First-principles data

PBEsol on HSE06 geometries gives Ag on Hf's site in monoclinic HfO2 (space group P21/c) (charge +2, spin 1/2, about C1 symmetry, nucleus: O with 1 Ag at 2.02 Å and 2 Hf at 2.16 to 2.22 Å, 2.63 Å from the atom with the most spin) an isotropic part of the ¹⁷O hyperfine tensor of -5.94 MHz, a uniaxial hyperfine constant b of the oxygen-17 nucleus (A∥ = a + 2b) of -9.25 MHz, an oxygen-17 quadrupole coupling constant (QCC) of -10.1 MHz and a spin density integrated over the atom's Voronoi cell of 0.060 electrons.

HSE predicts that Au on Al's site in α-Al2O3 (space group R-3c) (charge 0, spin 1, about C3 symmetry, nucleus: O with 3 Al at 1.84 to 2.00 Å and 1 Au at 2.16 Å, 2.16 Å from the atom with the most spin, mean of 3 alike) has an isotropic part of the ¹⁷O hyperfine tensor of -36.5 MHz, a uniaxial hyperfine constant b of the oxygen-17 nucleus (A∥ = a + 2b) of -15.2 MHz, an oxygen-17 quadrupole coupling constant (QCC) of 2.84 MHz, a quadrupolar asymmetry parameter η_Q of 0.87, a spin density integrated over the atom's Voronoi cell of 0.167 electrons and a spin-up minus spin-down s occupation in the atom's PAW sphere of 0.009 electrons.